Computed values

Calculations on the point defect Sn<sub>In</sub> in InPd<sub>2</sub>S<sub>3</sub> (space group P-3m1) (1 out of 6) with r²SCAN yield a substitutional energy of 0.5 eV.
With DFT-LDA, we obtain for the point defect Co<sub>Ni</sub> in NiIrBaSi<sub>2</sub> (space group I-4m2) (1 out of 5) (remark: doubtful: it includes the strain energy of another functional's geometry) a substitutional energy of -0.2 eV.
Calculations on the point defect Cd<sub>Ca</sub> in CaO (1 out of 16) with TM yield a substitutional energy of 3.7 eV.
With GGA-PBEsol, we obtain for the point defect Cd<sub>In</sub> in InNi<sub>4</sub>U (space group F-43m) (1 out of 4) a substitutional energy of 0.1 eV.
With HSE, we obtain for the point defect Au<sub>Zn</sub> (9-fold site) in AlZn<sub>2</sub>Ba<sub>2</sub> (space group C2/m) (1 out of 12) (remark: doubtful: it relaxed to a cell whose proportions differ from the given one's by over 8%) a substitutional energy of -1.1 eV.
With GGA-PBEsol, we obtain for the point defect Br<sub>Te</sub> (site 5 of 6) in Cd<sub>5</sub>Mg<sub>2</sub>STe<sub>6</sub> (space group Cm) (1 out of 12) a substitutional energy of 0.3 eV.
Calculations on the point defect Si<sub>Ga</sub> in AlGa<sub>2</sub>InP<sub>4</sub> (space group P-42m) (1 out of 8) with GGA-PBEsol yield a substitutional energy of 1.4 eV.
Calculations on the point defect Hf<sub>Zr</sub> in β-ZrSi (1 out of 12) with r2SCAN+SOC yield a substitutional energy of 0.3 eV.
Calculations on the point defect Mn<sub>Ga</sub> in beta-GaS (space group P6<sub>3</sub>/mmc) (1 out of 16) with rVV10 yield a substitutional energy of 1.1 eV.
Calculations on Re substituting for Sn in L12 Ni3Sn (space group Pm-3m) (1 in 8) with SCAN+rVV10 (remark: doubtful: it includes the strain energy of another functional's geometry) yield a substitutional energy of 0.9 eV.
Calculations on the point defect Bi<sub>Cd</sub> in CdCu<sub>2</sub>GeS<sub>3</sub>Se (space group Cm) (1 out of 4) with PET-OMat-S (machine-learned potential) yield a substitutional energy of 1.6 eV.
Calculations on the point defect Te<sub>P</sub> (next to 1 Si) in ZrSiP<sub>2</sub> (space group P1) (1 out of 14) with PET-OMAD-S (machine-learned potential) yield a substitutional energy of 1.4 eV.
With MACE-MPA-0 (machine-learned potential), we obtain for the point defect Mo<sub>Mn</sub> (next to 3 Mn, 12 Ni and 1 Sc) in Ni<sub>8</sub>Mn<sub>3</sub>Sc (space group P3m1) (1 out of 9) a substitutional energy of 0.4 eV.
Calculations on the point defect Rh<sub>Nb</sub> in anti-NiAs-type NbN (1 out of 18) with r2SCAN+rVV10 (remark: doubtful: it includes the strain energy of another functional's geometry) yield a substitutional energy of 4.0 eV.
With vdW-DF-cx, we obtain for the point defect Zn<sub>Si</sub> (next to 6 Ni and 2 Si) in Ni<sub>3</sub>PtSi<sub>4</sub> (space group P2<sub>1</sub>/m) (1 out of 16) (remark: doubtful: it includes the strain energy of another functional's geometry) a substitutional energy of 0.3 eV.
Calculations on the point defect Pb<sub>In</sub> (next to 12 Cu, 3 In and 1 Mg) in In<sub>3</sub>Cu<sub>8</sub>Mg (space group P3m1) (1 out of 9) with GGA-PBEsol yield a substitutional energy of 0.7 eV.
Calculations on Ga substituting for Al in Ti2AlN (space group P63/mmc) (1 in 8) with HSE (remark: doubtful: it includes the strain energy of another functional's geometry) yield a substitutional energy of -0.1 eV.
Calculations on substitutional vanadium on the P site (site 1 of 5) in BeP<sub>2</sub> (space group C2/c) (1 out of 16) with r2SCAN+rVV10 yield a substitutional energy of 3.1 eV.
Calculations on Ga substituting for Zn in Y2Co2Zn (space group P4/mbm) (1 in 6) with PET-OMat-S (machine-learned potential) yield a substitutional energy of -0.5 eV.
Calculations on the point defect Au<sub>Ti</sub> in TiS (space group P-6m2) (1 out of 18) with r2SCAN+rVV10+SOC (remark: doubtful: it includes the strain energy of another functional's geometry) yield a substitutional energy of 4.8 eV.
Calculations on the point defect Ni<sub>Cd</sub> in CdAs<sub>2</sub> (space group I4<sub>1</sub>22) (1 out of 8) with HSE yield a substitutional energy of 1.3 eV.
Calculations on the point defect Sn<sub>Al</sub> (site 1 of 2) in Al<sub>3</sub>Pd<sub>4</sub>Ti (space group R-3m) (1 out of 12) with mBEEF (remark: doubtful: it includes the strain energy of another functional's geometry) yield a substitutional energy of 1.5 eV.
With vdW-DF-C09, we obtain for the point defect Cu<sub>Nb</sub> in NbAlSr<sub>2</sub>O<sub>6</sub> (space group Fm-3m) (1 out of 4) (remark: doubtful: it includes the strain energy of another functional's geometry) a substitutional energy of 11.5 eV.
With r2SCAN-L, we obtain for the point defect Te<sub>Sb</sub> (site 3 of 3) in Al<sub>8</sub>As<sub>5</sub>Sb<sub>3</sub> (space group P1) (1 out of 6) (remark: doubtful: it includes the strain energy of another functional's geometry) a substitutional energy of 0.6 eV.